Formula  Space group  System  Functional  Remark  Result
hexagonal Laves phase Mn2Co3Ge  P6_3/mmc  -  DFT-r2SCAN  -  density of states within about 0.4 eV of the Fermi level 0.575 states/eV per atom; spin polarisation near the Fermi level -45.22 %; shear modulus (Hill average) 60.30 GPa; Young's modulus (Hill average) 158.9 GPa; elastic constant C11 257.9 GPa; elastic constant C12 90.11 GPa
HfTa2TiO8  P2/m  external pressure of 2.5 GPa  TASK  -  density of states within about 0.4 eV of the Fermi level 0.241 states/eV per atom; spin polarisation near the Fermi level 96.38 %; largest spin moment on one atom 0.980 μB
Y8Te3  C2/m  under biaxial strain of -1% in the (100) plane  DFT-r2SCAN  -  density of states within about 0.4 eV of the Fermi level 0.935 states/eV per atom; energy relative to the unstrained cell 2.054 meV/atom; mean in-plane stress, positive in tension -1.133 GPa
Nb2MnCu9  P4/mmm  on the lattice of Nb2MnPt9  DFT-HSE06  -  density of states within about 0.4 eV of the Fermi level 0.421 states/eV per atom; spin polarisation near the Fermi level -28.59 %; largest spin moment on one atom 4.609 μB
In4Sn4Bi3Sb  P-43m  external pressure of 0.5 GPa  DFT-r2SCAN  doubtful  density of states within about 0.4 eV of the Fermi level 0.313 states/eV per atom
Pt3ZnPbSb  P1  -  DFT-HSE06  -  density of states within about 0.4 eV of the Fermi level 0.296 states/eV per atom
Fe7Re6  R-3m  -  DFT (LDA)  -  density of states within about 0.4 eV of the Fermi level 1.195 states/eV per atom; spin polarisation near the Fermi level -2.81 %; largest spin moment on one atom 0.957 μB
Ba4BiO6  R-3c  under biaxial strain of +2.4% in the (10-10) plane  optB86b-vdW  -  density of states within about 0.4 eV of the Fermi level 0.235 states/eV per atom
ordered Ta1.5Nb0.5Mo  I4/mmm  under biaxial strain of +0.5% in the (001) plane  SG4  -  density of states within about 0.4 eV of the Fermi level 0.983 states/eV per atom; energy relative to the unstrained cell 0.733 meV/atom; mean in-plane stress, positive in tension 1.612 GPa
Ta2WFe  P4/mmm  spin polarisation off  r2SCAN-L  -  density of states within about 0.4 eV of the Fermi level 0.769 states/eV per atom
ZrPdCuIn  P4_2/mmc  -  DFT-r2SCAN  -  density of states within about 0.4 eV of the Fermi level 0.402 states/eV per atom
Ti2NbCo8Al  Fmmm  -  DFT-r2SCAN  -  density of states within about 0.4 eV of the Fermi level 0.872 states/eV per atom
C20H20F6O4PS12  P-1  -0.75% uniaxial strain along [010]  vdW-DF-cx  -  density of states within about 0.4 eV of the Fermi level 0.068 states/eV per atom
TaTiVSnS8  P2/m  -  r2SCAN+D3(BJ)  -  density of states within about 0.4 eV of the Fermi level 0.232 states/eV per atom; spin polarisation near the Fermi level 64.23 %; largest spin moment on one atom 1.655 μB
Cu2CoS3  Pmmn  +1% uniaxial deformation along [001], cell otherwise fixed  DFT-r2SCAN  -  density of states within about 0.4 eV of the Fermi level 0.595 states/eV per atom
ZrNbO4  Pmmm  -  DFT-PBEsol  -  density of states within about 0.4 eV of the Fermi level 0.443 states/eV per atom
NbRh2  P6_3/mmc  using the NbCo2 cell parameters  BEEF-vdW  -  density of states within about 0.4 eV of the Fermi level 1.055 states/eV per atom
Ti2Mo8AlNi  P-1  external pressure of 3 GPa  HISS  -  density of states within about 0.4 eV of the Fermi level 0.648 states/eV per atom
MnFeCo3Ni3  Cmmm  -  DFT-PBEsol  -  density of states within about 0.4 eV of the Fermi level 1.234 states/eV per atom; spin polarisation near the Fermi level -4.65 %; shear modulus (Hill average) 107.6 GPa; Young's modulus (Hill average) 271.0 GPa; highest zone-centre vibration of the computed cell 318.5 cm⁻¹; largest spin moment on one atom 2.649 μB
CuZn7  R-3m  -  DFT-r2SCAN  -  density of states within about 0.4 eV of the Fermi level 0.260 states/eV per atom
Mg5Ag6Al  Immm  on the lattice of Mg5Ag6In  DFT-HSE06  -  density of states within about 0.4 eV of the Fermi level 0.242 states/eV per atom
Sr2PtAuIn12  I4/mmm  -  mBEEF  -  density of states within about 0.4 eV of the Fermi level 0.304 states/eV per atom
C18H12N2Se2  P-1  external pressure of 6 GPa  r2SCAN+D3(BJ)  -  density of states within about 0.4 eV of the Fermi level 0.050 states/eV per atom
MgRuPtIn  P4/mmm  -  DFT-r2SCAN  -  density of states within about 0.4 eV of the Fermi level 0.688 states/eV per atom